First-principles data

InAlP$_{2}$ (space group P$\bar{4}$m2, no. 115) by r2SCAN => density 3.68 g/cm³, energy above competing phases 14 meV/atom, cohesive energy 3.74 eV/atom